Relaxed structures from a DFT study of interstitial Mg in Ge4SeS3 (P-1)

They can include metastable forms and reference structures, such as a clean host or a free molecule. Learned potentials proposed many of the starting structures, and made any amorphous part.

A periodic cell (Ge72MgS54Se18), relaxed in r2SCAN+rVV10:
145
Lattice="6.8548 8.5378 -10.6638 6.9353 8.5062 10.6651 10.3842 -8.4173 -10.6642" pbc="T T T"
Ge 17.414 1.176 -19.994
S 15.057 -1.641 -17.314
Ge 14.695 1.106 -17.345
Ge 16.503 1.877 -14.593
Ge 13.125 4.738 -14.621
Ge 18.901 4.76 -14.606
Ge 14.207 -0.881 -14.518
Se 14.362 -3.414 -14.289
S 16.6 -0.529 -14.268
Se 13.252 2.223 -14.344
S 15.492 5.097 -14.298
S 21.268 5.114 -14.288
S 12.614 5.081 -12.261
S 11.472 -3.417 -12.207
S 13.761 -0.568 -12.161
S 10.323 2.241 -12.239
S 16.108 2.271 -12.211
S 18.406 5.07 -12.241
Ge 10.228 4.658 -11.97
Ge 11.364 -0.996 -11.919
Ge 13.728 1.864 -11.854
Ge 16.018 4.687 -11.93
Ge 12.563 7.498 -11.923
Ge 18.359 7.488 -11.882
Ge 9.388 -1.74 -9.465
Ge 10.458 6.799 -9.535
Ge 12.817 -4.481 -9.366
Ge 15.123 -1.627 -9.396
Ge 11.722 1.121 -9.39
Ge 8.211 3.917 -9.441
Ge 13.924 4.026 -9.408
Ge 19.706 4.066 -9.361
Ge 17.457 1.19 -9.327
Ge 16.265 6.783 -9.282
Ge 18.596 9.618 -9.342
S 12.741 -2.06 -9.08
S 9.349 0.683 -9.135
S 11.56 3.542 -9.096
S 8.146 6.322 -9.127
S 13.824 6.438 -9.051
S 10.4 9.236 -9.085
S 16.204 9.217 -9.07
S 21.961 9.278 -9.06
S 10.45 -4.927 -9.046
S 15.071 0.787 -9.037
S 17.34 3.603 -9.043
S 19.576 6.475 -9.037
Ge 22.025 6.828 -9.025
S 6.58 0.463 -7.084
S 10.974 6.326 -7.086
S 7.566 -4.918 -7.007
S 12.201 0.726 -7.013
Se 8.688 3.445 -6.951
S 16.693 6.417 -6.957
Se 9.831 -2.067 -6.944
Se 14.401 3.612 -6.92
Se 7.546 9.272 -6.855
Se 13.279 9.262 -6.921
Se 19.088 9.263 -6.86
Ge 6.693 -1.92 -6.824
Ge 8.896 0.882 -6.763
Ge 9.917 -4.601 -6.678
Ge 12.343 -1.676 -6.713
Ge 14.565 1.096 -6.675
Ge 5.399 3.177 -6.658
Ge 11.173 3.91 -6.728
Ge 16.903 4.04 -6.675
Ge 13.402 6.756 -6.69
Mg 8.544 6.916 -6.737
Ge 15.795 9.623 -6.713
Ge 10.008 9.755 -6.716
Ge 19.217 6.723 -6.643
Ge 6.525 5.39 -6.127
Ge 8.508 -1.048 -3.954
Ge 10.883 1.849 -3.959
Ge 13.091 4.599 -3.958
Ge 15.445 7.54 -3.965
Ge 14.278 -1.017 -3.906
Ge 5.019 1.884 -3.893
Ge 16.641 1.881 -3.939
Ge 18.815 4.67 -3.917
Ge 9.635 7.529 -3.918
Ge 11.878 10.324 -3.927
Ge 17.68 10.333 -3.937
Ge 14.272 13.208 -3.948
Ge 7.31 4.568 -3.76
Se 11.017 -0.668 -3.722
Se 5.213 -0.633 -3.736
Se 9.747 4.992 -3.696
Se 15.581 5.013 -3.698
S 11.972 7.893 -3.669
Se 8.648 10.649 -3.701
Se 14.405 10.674 -3.72
S 7.408 2.235 -3.61
S 13.246 2.206 -3.64
S 19.004 2.27 -3.613
S 17.798 7.928 -3.614
S 16.644 13.594 -3.646
S 8.092 -0.626 -1.587
S 10.382 2.163 -1.589
S 16.147 2.197 -1.575
S 12.652 5.027 -1.599
S 9.141 7.863 -1.609
S 14.922 7.86 -1.615
S 13.79 13.502 -1.582
S 2.307 -0.653 -1.541
S 13.877 -0.63 -1.541
S 4.552 2.191 -1.507
S 6.837 5.069 -1.537
S 11.499 10.702 -1.549
Ge 13.768 1.788 -1.264
Ge 12.544 7.45 -1.296
Ge 6.745 7.525 -1.28
Ge 11.402 13.127 -1.263
Ge 2.167 1.768 -1.239
Ge 8.011 1.761 -1.227
Ge 4.442 4.595 -1.163
Ge 10.324 4.562 -1.172
Ge 16.051 4.608 -1.2
Ge 9.126 10.296 -1.216
Ge 14.883 10.285 -1.237
Ge 13.729 15.922 -1.185
Ge 12.885 9.531 1.239
Ge 5.912 1.117 1.257
Ge 14.056 3.876 1.307
Ge 10.54 6.777 1.292
Ge 8.273 3.917 1.353
S 13.946 6.3 1.474
S 5.881 3.541 1.626
S 11.646 3.508 1.593
S 8.166 6.345 1.593
S 10.497 9.193 1.627
S 12.787 11.918 1.636
S 8.784 3.498 3.685
S 3.007 3.576 3.653
Se 11.06 6.362 3.741
S 7.601 9.167 3.675
Se 5.244 6.399 3.756
Se 9.828 12.101 3.789
Ge 11.168 3.847 3.957
Ge 5.378 3.889 3.979
Ge 7.764 6.772 3.952
Ge 9.971 9.572 3.986
Ge 9.633 7.464 6.745
Se 6.406 7.779 6.976

A periodic cell (Ge32MgS24Se8), relaxed in r2SCAN+rVV10 with forces of up to 0.14 eV/Å left:
65
Lattice="2.3529 -11.3034 -0.0003 -11.5463 -0.0593 -0.0006 -3.515 2.8268 -10.6645" pbc="T T T"
Ge -12.585 -7.515 -9.453
Ge -8.02 -1.686 -9.476
Ge -6.836 -7.465 -9.414
Ge -10.274 -4.628 -9.413
Ge -13.654 -1.843 -9.382
Ge -11.475 1.007 -9.354
Ge -4.419 -4.776 -9.25
Ge -5.688 0.988 -9.197
S -9.223 -7.872 -9.072
S -3.43 -7.912 -9.063
S -12.671 -5.066 -9.098
S -6.845 -5.039 -9.055
S -10.371 -2.191 -9.111
S -13.866 0.582 -9.061
S -8.09 0.689 -9.027
S -4.455 -2.344 -8.898
S -9.746 -5.025 -7.039
Se -7.55 -2.136 -6.989
S -10.964 0.606 -6.989
Se -6.346 -7.794 -6.907
Se -0.564 -7.775 -6.916
S -3.91 -5.085 -6.932
Se -1.677 -2.161 -6.901
S -5.146 0.653 -6.885
Ge -3.819 -7.488 -6.675
Ge -9.598 -7.419 -6.7
Ge -7.383 -4.659 -6.701
Ge -1.513 -4.702 -6.714
Ge -10.72 -1.801 -6.694
Ge -2.729 1.007 -6.69
Ge -8.614 0.99 -6.647
Ge -5.119 -1.72 -6.435
Ge -3.105 -0.985 -4.287
Ge -9.907 -9.528 -3.954
Ge -4.151 -9.482 -4.036
Ge -1.866 -6.75 -4.014
Ge -8.957 -1.116 -3.988
Ge -7.659 -6.771 -3.924
Ge -11.117 -3.891 -3.855
Ge -5.367 -3.781 -3.888
Se -6.432 -0.725 -3.906
Se -10.909 -6.425 -3.757
Se -12.167 -0.745 -3.764
S -1.759 -9.152 -3.735
Se -5.154 -6.325 -3.7
S -8.727 -3.53 -3.722
S -7.536 -9.186 -3.64
S -2.986 -3.304 -3.642
S -3.81 -0.528 -1.906
S -4.62 -9.198 -1.647
S 1.11 -9.13 -1.594
S -2.273 -6.651 -1.615
S -8.085 -6.33 -1.573
S -5.893 -3.421 -1.569
S -9.066 -0.764 -1.64
S 0.177 -3.568 -1.479
Ge -2.648 -2.468 -1.406
Ge -6.23 -1.003 -1.376
Ge -6.975 -9.723 -1.31
Ge -1.314 -9.355 -1.334
Ge -10.435 -6.783 -1.274
Ge -4.635 -6.815 -1.251
Ge -8.296 -3.876 -1.335
Ge -0.443 -1.22 -1.283
Mg -1.828 -4.657 -0.402

A periodic cell (Ge32MgS24Se8, charge +1, atomic moments summing to 0.5 μB), relaxed in r2SCAN+rVV10 with forces of up to 0.19 eV/Å left:
65
Lattice="2.3529 -11.3034 -0.0003 -11.5463 -0.0593 -0.0006 -3.515 2.8268 -10.6645" pbc="T T T"
Ge -5.574 1.548 -10.363
Ge -8.502 -1.672 -9.966
Ge -12.516 -7.435 -9.375
Ge -6.891 -7.443 -9.386
Ge -2.266 -1.737 -9.352
Ge -10.278 -4.68 -9.322
Ge -4.554 -4.663 -9.349
Ge -11.556 0.987 -9.286
S -3.366 -7.716 -9.221
S -6.93 -5.019 -9.07
S -10.583 -2.278 -9.089
S -8.42 0.668 -9.139
S -9.252 -7.883 -9.028
S -12.644 -5.055 -9.035
S -13.978 0.61 -9.02
S -4.569 -2.269 -8.86
Mg -6.236 -0.473 -8.721
S -3.951 -5.131 -6.998
S -9.748 -5.026 -6.966
Se -6.348 -7.833 -6.921
Se -0.593 -7.789 -6.867
Se -1.771 -2.162 -6.86
Se -7.495 -2.12 -6.881
S -11.079 0.607 -6.906
Ge -3.831 -7.543 -6.761
Ge -9.617 -7.436 -6.654
Ge -1.599 -4.701 -6.667
Ge -7.364 -4.631 -6.7
S -5.158 0.533 -6.743
Ge -8.703 0.936 -6.743
Ge -10.798 -1.781 -6.648
Ge -2.805 0.967 -6.644
Ge -5.054 -1.8 -6.267
Ge -1.887 -6.799 -3.954
Ge -11.035 -3.902 -3.966
Ge -8.775 -1.163 -3.969
Ge -3.038 -1.156 -3.961
Ge -4.106 -9.594 -3.934
Ge -9.914 -9.537 -3.946
Ge -7.701 -6.797 -3.934
Ge -5.298 -3.946 -3.92
Se -10.946 -6.421 -3.686
Se -5.171 -6.439 -3.722
Se -12.106 -0.781 -3.684
S -7.54 -9.195 -3.62
S -1.736 -9.203 -3.6
S -8.668 -3.56 -3.633
S -2.935 -3.547 -3.646
Se -6.273 -0.802 -3.564
S 1.168 -9.15 -1.569
S -8.078 -6.365 -1.551
S -2.293 -6.34 -1.555
S 0.02 -3.493 -1.558
S -9.132 -0.718 -1.551
S -4.614 -9.187 -1.543
S -5.84 -3.543 -1.46
S -3.504 -0.645 -1.489
Ge -7.006 -9.593 -1.26
Ge -2.362 -3.948 -1.338
Ge -11.507 -1.141 -1.283
Ge -1.218 -9.444 -1.24
Ge -10.433 -6.802 -1.182
Ge -4.67 -6.795 -1.246
Ge -8.287 -3.962 -1.249
Ge -5.953 -1.086 -0.983

A periodic cell (Ge32MgS24Se8, charge +1, atomic moments summing to 0.5 μB), relaxed in r2SCAN+rVV10:
65
Lattice="2.3529 -11.3034 -0.0003 -11.5463 -0.0593 -0.0006 -3.515 2.8268 -10.6645" pbc="T T T"
Ge -5.755 1.09 -9.731
Ge -13.676 -1.916 -9.454
Ge -7.965 -1.821 -9.469
Ge -11.368 0.987 -9.453
Ge -12.589 -7.498 -9.446
Ge -6.823 -7.452 -9.419
Ge -10.269 -4.656 -9.384
Ge -4.446 -4.729 -9.389
S -3.447 -7.853 -9.168
S -13.727 0.532 -9.177
S -8.071 0.619 -9.186
S -9.192 -7.88 -9.138
S -12.661 -5.083 -9.087
S -6.867 -5.05 -9.101
S -4.522 -2.319 -9.139
S -10.34 -2.238 -9.107
S -4.933 0.457 -7.241
S -10.862 0.601 -7.07
Se -0.548 -7.837 -6.952
S -3.935 -5.126 -6.998
S -9.754 -5.047 -7.031
Se -7.445 -2.171 -6.977
Se -6.326 -7.828 -6.908
Se -1.693 -2.166 -6.945
Ge -3.797 -7.508 -6.796
Ge -4.891 -1.935 -6.814
Ge -2.551 0.925 -6.835
Ge -8.503 0.954 -6.817
Ge -9.589 -7.45 -6.746
Ge -7.378 -4.699 -6.736
Ge -1.555 -4.714 -6.714
Ge -10.711 -1.808 -6.735
Mg -5.55 1.174 -5.037
Ge -10.193 -9.502 -4
Ge -1.926 -6.802 -3.971
Ge -11.107 -3.873 -4
Ge -5.432 -3.599 -3.989
Ge -8.827 -1.125 -3.989
Ge -3.043 -1.092 -3.967
Ge -5.162 -8.864 -3.861
Ge -7.844 -6.708 -3.902
Se -12.12 -0.723 -3.798
S -1.467 -9.146 -3.65
Se -10.967 -6.379 -3.747
Se -5.273 -6.386 -3.705
S -8.74 -3.518 -3.67
S -3.004 -3.472 -3.732
Se -6.307 -0.916 -3.727
S -7.545 -9.098 -3.576
S -0.063 -3.486 -1.651
S -4.656 -9.156 -1.581
S 1.187 -9.141 -1.595
S -8.134 -6.319 -1.552
S -2.33 -6.332 -1.614
S -5.796 -3.574 -1.587
S -9.244 -0.705 -1.606
S -3.408 -0.715 -1.558
Ge -2.451 -3.91 -1.39
Ge -1.195 -9.57 -1.259
Ge -8.21 -3.903 -1.296
Ge -11.626 -1.128 -1.313
Ge -4.693 -6.727 -1.168
Ge 1.041 -6.721 -1.245
Ge -5.793 -1.141 -1.185
Ge -7.039 -9.616 -1.137

A periodic cell (Ge32MgS24Se8, charge +2), relaxed in r2SCAN+rVV10 with forces of up to 0.14 eV/Å left:
65
Lattice="2.3529 -11.3034 -0.0003 -11.5463 -0.0593 -0.0006 -3.515 2.8268 -10.6645" pbc="T T T"
Ge -1.219 -7.271 -9.826
Ge -2.282 -1.745 -9.496
Ge -5.773 0.996 -9.481
S -3.561 -7.848 -9.35
Ge -7.029 -7.429 -9.427
Ge -10.312 -4.658 -9.375
Ge -4.599 -4.519 -9.36
Ge -8.058 -1.795 -9.449
Ge -11.495 1.013 -9.403
S -12.747 -4.981 -9.162
S -4.689 -2.109 -9.191
S -13.889 0.593 -9.16
S -9.369 -7.874 -9.067
S -6.988 -4.992 -9.082
S -10.422 -2.24 -9.144
S -8.14 0.624 -9.126
Se -0.602 -7.835 -7.094
Mg -4.272 -7.161 -7.096
S -11.01 0.56 -7.055
S -5.227 0.715 -7.134
S -9.808 -5.042 -6.997
S -4.077 -4.775 -7.034
Se -7.572 -2.127 -6.957
Se -1.77 -2.119 -6.984
Se -6.632 -7.865 -6.941
Ge -1.7 -4.612 -6.813
Ge -10.812 -1.823 -6.774
Ge -5.077 -1.705 -6.781
Ge -2.82 0.928 -6.831
Ge -9.625 -7.429 -6.667
Ge -7.429 -4.648 -6.714
Ge -8.656 0.952 -6.739
Ge -2.436 -7.878 -5.413
Ge -7.745 -6.805 -4.001
Ge -5.27 -3.924 -4.016
Ge -10.996 -3.782 -3.985
Ge -8.849 -1.166 -4.004
Ge -3.049 -1.137 -4.027
Ge -4.286 -9.632 -3.937
Ge -9.967 -9.521 -3.948
S -1.859 -9.336 -3.81
Se -5.234 -6.435 -3.801
Se -6.375 -0.796 -3.755
Se -12.151 -0.729 -3.79
S -7.589 -9.206 -3.699
Se -11.047 -6.303 -3.689
Ge -1.927 -6.067 -3.734
S -2.811 -3.73 -3.681
S -8.649 -3.548 -3.663
S -3.46 -0.801 -1.652
S -4.667 -9.205 -1.584
S -8.098 -6.377 -1.617
S -5.729 -3.593 -1.643
S 0.008 -3.44 -1.586
S -9.275 -0.708 -1.634
S 1.197 -9.122 -1.503
S -2.375 -6.357 -1.515
Ge -7.049 -9.606 -1.351
Ge -4.814 -6.781 -1.282
Ge -8.122 -3.96 -1.303
Ge -5.835 -1.188 -1.262
Ge -11.632 -1.111 -1.289
Ge -2.371 -3.872 -1.172
Ge -10.445 -6.741 -1.15
Ge -1.083 -9.768 -0.854

A periodic cell (Ge72MgS54Se18, charge +2), relaxed in r2SCAN+rVV10:
145
Lattice="6.8548 8.5378 -10.6638 6.9353 8.5062 10.6651 10.3842 -8.4173 -10.6642" pbc="T T T"
Se 17.573 0.747 -17.542
Ge 14.471 1.18 -17.353
Ge 14.225 -0.935 -14.606
Ge 16.453 1.812 -14.621
Ge 13.109 4.739 -14.625
Ge 18.937 4.683 -14.631
Se 13.2 2.216 -14.379
Se 14.368 -3.449 -14.35
S 16.593 -0.58 -14.295
S 15.486 5.078 -14.325
S 18.424 5.038 -12.284
S 11.44 -3.389 -12.217
S 13.732 -0.584 -12.244
S 16.079 2.241 -12.248
S 10.283 2.25 -12.244
S 12.633 5.052 -12.244
Ge 16.015 4.657 -11.975
Ge 11.341 -0.97 -11.948
Ge 13.699 1.823 -11.89
Ge 10.242 4.675 -11.916
Ge 12.582 7.45 -11.89
Ge 18.343 7.454 -11.928
Ge 10.371 -7.343 -9.368
Ge 12.757 -4.419 -9.364
Ge 9.303 -1.681 -9.422
Ge 15.043 -1.608 -9.422
Ge 11.62 1.152 -9.377
Ge 8.129 3.986 -9.414
Ge 13.903 3.976 -9.418
Ge 19.641 4.035 -9.375
Ge 10.426 6.779 -9.425
Ge 17.394 1.172 -9.323
Ge 16.233 6.822 -9.33
Ge 21.933 6.859 -9.317
S 10.286 9.186 -9.24
S 10.368 -4.904 -9.051
S 12.658 -1.998 -9.127
S 9.23 0.738 -9.074
S 11.521 3.569 -9.112
S 17.281 3.593 -9.067
S 8.04 6.392 -9.06
S 13.846 6.396 -9.085
S 21.776 9.266 -9.076
S 15.007 0.791 -9.015
S 19.567 6.447 -9.033
S 16.055 9.239 -9.017
S 10.963 6.371 -7.056
S 7.526 -4.952 -6.995
S 13.274 -4.721 -7.01
S 6.38 0.684 -6.99
S 12.111 0.759 -7.012
S 5.147 6.291 -6.996
S 16.708 6.399 -6.973
Se 13.254 9.203 -7.013
Mg 9.568 9.824 -7.025
Se 9.77 -2.066 -6.935
Se 8.59 3.578 -6.936
Se 14.366 3.609 -6.907
Se 20.125 3.642 -6.908
Se 18.89 9.312 -6.909
Ge 6.532 -1.727 -6.752
Ge 12.286 -1.658 -6.752
Ge 9.902 -4.589 -6.701
Ge 8.755 1.058 -6.706
Ge 14.456 1.099 -6.659
Ge 5.311 3.91 -6.734
Ge 11.101 3.966 -6.745
Ge 16.882 3.995 -6.693
Ge 13.344 6.641 -6.744
Ge 7.506 6.681 -6.691
Ge 19.067 6.787 -6.657
Ge 15.769 9.688 -6.643
Ge 11.438 9.297 -5.298
Ge 8.481 -1.055 -3.955
Ge 14.325 -0.989 -3.984
Ge 13.041 4.607 -3.968
Ge 15.396 7.586 -3.976
Ge 5.071 1.844 -3.892
Ge 10.843 1.844 -3.948
Ge 16.614 1.99 -3.936
Ge 7.231 4.571 -3.915
Ge 18.805 4.703 -3.914
Ge 9.499 7.38 -3.926
Ge 17.647 10.333 -3.947
Ge 14.333 13.465 -3.892
S 11.916 7.675 -3.776
Se 5.211 -0.657 -3.693
Se 10.982 -0.672 -3.738
Se 16.749 -0.543 -3.708
Se 9.726 4.908 -3.686
Se 15.531 5.074 -3.72
S 17.766 7.937 -3.656
Se 8.607 10.597 -3.731
Se 14.332 10.936 -3.674
S 7.424 2.181 -3.629
S 13.22 2.191 -3.647
S 18.972 2.314 -3.606
Ge 11.925 11.079 -3.648
S 11.028 13.294 -3.591
S 16.675 13.667 -3.613
S 8.083 -0.653 -1.574
S 13.869 -0.675 -1.632
S 2.259 -0.615 -1.561
S 10.352 2.159 -1.568
S 16.098 2.258 -1.571
S 12.632 5.048 -1.583
S 9.12 7.81 -1.573
S 14.895 7.947 -1.609
S 4.556 2.193 -1.493
S 6.839 5.018 -1.548
S 11.467 10.653 -1.46
S 13.806 13.623 -1.491
Ge 7.981 1.76 -1.289
Ge 13.741 1.777 -1.292
Ge 6.724 7.427 -1.269
Ge 2.137 1.784 -1.213
Ge 4.474 4.638 -1.187
Ge 10.27 4.576 -1.195
Ge 16.011 4.681 -1.218
Ge 12.569 7.461 -1.228
Ge 9.017 10.216 -1.23
Ge 14.872 10.356 -1.163
Ge 13.688 16.03 -1.167
Ge 11.464 13.142 -1.04
Ge 5.673 1.239 0.876
Ge 11.577 1.141 1.266
Ge 8.184 3.927 1.314
Ge 13.947 3.939 1.308
Ge 10.461 6.799 1.264
Ge 12.798 9.585 1.345
S 13.856 6.379 1.539
S 5.767 3.602 1.56
S 11.559 3.568 1.605
S 8.102 6.355 1.582
S 10.403 9.219 1.617
S 12.681 12.014 1.551
S 8.705 3.532 3.681
Se 5.197 6.398 3.74
Se 10.949 6.424 3.739
S 7.54 9.168 3.681
Ge 5.245 3.898 3.89
Ge 7.707 6.767 3.943
Ge 11.079 3.903 3.969
Ge 9.903 9.537 3.986
Ge 9.653 7.525 6.743

A periodic cell (Ge32MgS24Se8, charge +1, atomic moments summing to 0.6 μB), relaxed in r2SCAN+rVV10 with forces of up to 0.14 eV/Å left:
65
Lattice="2.3529 -11.3034 -0.0003 -11.5463 -0.0593 -0.0006 -3.515 2.8268 -10.6645" pbc="T T T"
Ge -1.223 -7.309 -9.779
Ge -2.312 -1.744 -9.493
Ge -5.769 0.989 -9.487
Ge -7 -7.446 -9.437
Ge -10.304 -4.681 -9.379
Ge -4.593 -4.522 -9.363
Ge -8.05 -1.82 -9.443
Ge -11.519 0.991 -9.407
S -3.558 -7.844 -9.34
S -12.737 -5.006 -9.167
S -4.708 -2.113 -9.157
S -13.911 0.598 -9.151
S -9.348 -7.895 -9.08
S -6.979 -5.014 -9.091
S -10.42 -2.266 -9.131
S -8.142 0.602 -9.131
Se -0.605 -7.828 -7.076
S -11.007 0.539 -7.06
S -5.247 0.698 -7.124
Se -6.58 -7.877 -6.957
Mg -4.187 -7.224 -7.047
S -9.802 -5.074 -7.003
S -4.079 -4.805 -7.037
Se -1.784 -2.115 -6.983
Se -7.576 -2.154 -6.942
Ge -1.715 -4.602 -6.818
Ge -10.823 -1.844 -6.766
Ge -5.08 -1.716 -6.765
Ge -8.65 0.936 -6.751
Ge -2.856 0.935 -6.803
Ge -9.621 -7.462 -6.677
Ge -7.42 -4.678 -6.716
Ge -2.368 -7.72 -5.284
Ge -9.956 -9.565 -3.951
Ge -4.258 -9.628 -3.976
Ge -7.694 -6.796 -3.989
Ge -11.023 -3.928 -3.989
Ge -5.406 -3.859 -3.969
Ge -8.892 -1.186 -3.984
Ge -3.171 -1.017 -4.005
S -1.868 -9.337 -3.796
Se -5.172 -6.4 -3.81
Ge -1.667 -5.841 -3.84
Se -12.181 -0.783 -3.796
Se -6.403 -0.806 -3.752
S -7.577 -9.209 -3.707
Se -10.797 -6.472 -3.709
S -3.049 -3.454 -3.657
S -8.679 -3.554 -3.631
S -4.655 -9.199 -1.614
S -8.003 -6.4 -1.594
S -2.315 -6.275 -1.628
S -5.807 -3.558 -1.585
S -0.068 -3.488 -1.624
S -9.301 -0.719 -1.628
S -3.519 -0.724 -1.609
S 1.222 -9.186 -1.511
Ge -7.039 -9.6 -1.361
Ge -4.725 -6.765 -1.331
Ge -8.168 -3.982 -1.266
Ge -11.669 -1.146 -1.323
Ge -10.37 -6.802 -1.192
Ge -2.463 -3.849 -1.242
Ge -5.895 -1.14 -1.247
Ge -1.108 -9.701 -0.898

A periodic cell (Ge72MgS54Se18, charge +1, atomic moments summing to 0.6 μB), relaxed in r2SCAN+rVV10:
145
Lattice="6.8548 8.5378 -10.6638 6.9353 8.5062 10.6651 10.3842 -8.4173 -10.6642" pbc="T T T"
Se 17.612 0.751 -17.554
Ge 14.505 1.185 -17.362
Ge 14.266 -0.921 -14.616
Ge 16.513 1.853 -14.634
Ge 13.123 4.736 -14.628
Ge 18.823 4.825 -14.606
Se 13.263 2.214 -14.38
S 16.636 -0.555 -14.31
S 15.485 5.101 -14.309
S 21.168 5.241 -14.259
S 13.772 -0.593 -12.252
S 16.132 2.26 -12.253
S 11.463 -3.404 -12.227
S 10.371 2.225 -12.223
S 12.64 5.058 -12.246
S 18.368 5.093 -12.238
Ge 11.375 -0.982 -11.963
Ge 13.759 1.82 -11.894
Ge 10.261 4.656 -11.928
Ge 15.991 4.674 -11.946
Ge 12.579 7.46 -11.907
Ge 18.293 7.518 -11.885
Ge 10.401 -7.343 -9.38
Ge 9.333 -1.686 -9.414
Ge 15.083 -1.614 -9.43
Ge 11.658 1.137 -9.381
Ge 17.434 1.178 -9.35
Ge 8.133 3.978 -9.432
Ge 13.926 3.971 -9.441
Ge 19.668 4.043 -9.398
Ge 10.444 6.775 -9.442
Ge 16.255 6.829 -9.353
Ge 21.95 6.874 -9.356
Ge 12.792 -4.435 -9.349
S 10.317 9.179 -9.223
S 12.701 -2.012 -9.108
S 9.267 0.731 -9.079
S 15.045 0.793 -9.063
S 11.547 3.551 -9.122
S 17.302 3.596 -9.079
S 8.057 6.383 -9.082
S 13.867 6.397 -9.118
S 21.805 9.291 -9.074
S 10.403 -4.909 -9.048
S 19.581 6.458 -9.046
S 16.096 9.246 -9.037
S 10.997 6.348 -7.079
S 7.551 -4.943 -6.991
S 13.304 -4.742 -6.999
S 6.406 0.693 -7.013
S 12.163 0.752 -7.014
Se 8.62 3.58 -6.951
S 5.165 6.298 -7.015
S 16.73 6.404 -6.995
Se 13.302 9.183 -7.044
Mg 9.627 9.787 -6.978
Se 9.806 -2.063 -6.924
Se 14.389 3.616 -6.934
Se 20.148 3.644 -6.923
Se 18.928 9.309 -6.932
Ge 6.556 -1.712 -6.753
Ge 11.134 3.953 -6.759
Ge 13.383 6.619 -6.778
Ge 9.928 -4.59 -6.694
Ge 12.322 -1.657 -6.731
Ge 8.776 1.065 -6.716
Ge 14.522 1.099 -6.696
Ge 5.337 3.916 -6.741
Ge 16.898 3.997 -6.709
Ge 7.52 6.683 -6.715
Ge 19.093 6.786 -6.678
Ge 15.81 9.683 -6.658
Ge 11.529 9.284 -5.282
Ge 8.478 -1.038 -3.951
Ge 10.858 1.869 -3.96
Ge 13.048 4.629 -3.977
Ge 9.539 7.398 -3.965
Ge 15.425 7.576 -3.976
Ge 14.372 13.305 -3.965
Ge 14.198 -0.89 -3.901
Ge 5.068 1.847 -3.904
Ge 16.617 1.938 -3.945
Ge 7.229 4.591 -3.925
Ge 18.821 4.687 -3.922
Ge 17.697 10.336 -3.928
Ge 12.148 11.211 -3.868
S 11.97 7.598 -3.826
Se 8.655 10.693 -3.778
Se 5.213 -0.656 -3.71
Se 10.987 -0.651 -3.721
Se 16.72 -0.578 -3.708
Se 9.727 4.921 -3.712
Se 4.005 4.973 -3.699
Se 15.55 5.061 -3.738
S 17.799 7.931 -3.666
Se 14.558 10.764 -3.727
S 7.423 2.2 -3.637
S 13.217 2.232 -3.637
S 18.985 2.288 -3.62
S 16.71 13.645 -3.625
S 2.273 -0.64 -1.572
S 8.086 -0.633 -1.573
S 10.356 2.19 -1.581
S 16.103 2.254 -1.58
S 6.856 5.042 -1.56
S 12.63 5.091 -1.596
S 9.176 7.847 -1.618
S 14.93 7.9 -1.612
S 11.511 10.769 -1.641
S 13.766 13.566 -1.594
S 13.814 -0.554 -1.533
S 4.565 2.189 -1.512
Ge 7.983 1.785 -1.296
Ge 13.72 1.864 -1.267
Ge 6.777 7.463 -1.29
Ge 12.567 7.511 -1.321
Ge 9.112 10.277 -1.318
Ge 2.144 1.77 -1.244
Ge 4.488 4.639 -1.203
Ge 10.27 4.614 -1.222
Ge 16.024 4.67 -1.242
Ge 14.937 10.319 -1.212
Ge 11.392 13.191 -1.198
Ge 13.695 15.971 -1.222
Ge 5.707 1.217 0.913
Ge 11.615 1.161 1.249
Ge 10.49 6.816 1.246
Ge 8.203 3.933 1.298
Ge 13.981 3.961 1.312
Ge 12.818 9.61 1.311
S 13.885 6.395 1.548
S 5.793 3.589 1.563
S 11.589 3.582 1.597
S 8.127 6.361 1.566
S 10.426 9.235 1.591
S 12.692 12.024 1.552
S 8.74 3.532 3.663
Se 5.217 6.418 3.736
Se 10.973 6.428 3.723
S 7.572 9.172 3.666
Ge 5.262 3.922 3.899
Ge 7.73 6.773 3.935
Ge 11.112 3.908 3.963
Ge 9.936 9.541 3.962
Ge 9.642 7.494 6.737

A periodic cell (Ge32MgS24Se8, charge +2), relaxed in r2SCAN+rVV10:
65
Lattice="2.3529 -11.3034 -0.0003 -11.5463 -0.0593 -0.0006 -3.515 2.8268 -10.6645" pbc="T T T"
Ge -10.491 -4.446 -10.424
Ge -8.051 -1.805 -9.457
Ge -2.293 -1.704 -9.501
Ge -12.56 -7.434 -9.441
Ge -6.836 -7.444 -9.45
Ge -4.508 -4.638 -9.366
Ge -5.772 1.118 -9.369
S -12.61 -5.046 -9.333
S -10.39 -2.273 -9.31
Ge -11.445 0.983 -9.331
S -4.682 -2.159 -9.171
S -9.199 -7.894 -9.107
S -3.441 -7.776 -9.119
S -6.894 -5.027 -9.102
S -13.886 0.652 -9.126
S -8.145 0.651 -9.103
Mg -11.413 -3.759 -7.618
Se -6.317 -7.817 -6.952
Se -7.597 -2.161 -6.979
S -5.242 0.723 -7.038
Se -0.578 -7.684 -6.948
S -9.61 -5.14 -6.863
S -4.098 -4.966 -6.92
Se -1.809 -2.057 -6.914
S -10.962 0.73 -6.891
Ge -9.595 -7.499 -6.711
Ge -3.811 -7.379 -6.733
Ge -7.298 -4.666 -6.702
Ge -5.132 -1.672 -6.746
Ge -8.543 0.967 -6.709
Ge -2.868 1.096 -6.721
Ge -11.009 -1.413 -5.88
Ge -2.089 -4.43 -5.774
Ge -7.523 -6.892 -4.177
Ge -9.871 -9.501 -4.027
Ge -4.123 -9.494 -4.048
Ge -5.411 -3.898 -4.021
Ge -3.142 -1.065 -4.05
Ge -1.825 -6.754 -3.928
Ge -10.992 -3.943 -3.889
Ge -8.792 -1.188 -3.944
Se -5.081 -6.411 -3.756
Se -6.313 -0.733 -3.81
S -7.466 -9.251 -3.737
S -1.742 -9.139 -3.73
Se -10.882 -6.434 -3.735
S -8.632 -3.568 -3.663
S -3.003 -3.486 -3.718
Se -12.152 -0.744 -3.68
S -4.558 -9.218 -1.656
S -8.106 -6.327 -1.719
S -3.438 -0.688 -1.67
S 1.202 -9.203 -1.65
S -5.736 -3.521 -1.646
S -9.115 -0.774 -1.575
S -2.186 -6.418 -1.549
S 0.134 -3.577 -1.496
Ge -6.932 -9.651 -1.392
Ge -1.186 -9.579 -1.348
Ge -4.571 -6.819 -1.269
Ge -8.109 -3.87 -1.288
Ge -5.805 -1.104 -1.293
Ge 1.079 -6.814 -1.229
Ge -11.416 -1.247 -0.98
Ge -2.189 -4.079 -0.892
